{"formula": "Mo", "sg": "#229", "case": "free-standing (100) slab, 1.1 nm thick,, 7 atomic planes, ordered array of 10.1 F adatoms per nm² on the upper surface, at 300 K, current flow in the [011] direction", "xc": "PBEsol on rescaled r2SCAN geometries", "remark": "not checked against measurements", "ballistic Landauer conductance per width [G₀/nm]": 12.3, "G_ballistic/A [×10¹⁵ S/m²]": 0.873, "conductance per unit cross section relative to bulk in the ballistic limit": 0.707, "conductivity relative to bulk at the same constant relaxation time": 0.354}
{"formula": "Ag", "sg": "#225", "case": "free-standing (111) slab, 4.03 nm thick,, [1-21] transport, 17 ML slab, 300 K", "xc": "PBEsol on rescaled r2SCAN geometries", "remark": "not checked against measurements", "ballistic Landauer conductance per width [G₀/nm]": 43.7, "G_ballistic/A [×10¹⁵ S/m²]": 0.851, "conductance per unit cross section relative to bulk in the ballistic limit": 0.961, "conductivity relative to bulk at the same constant relaxation time": 0.934}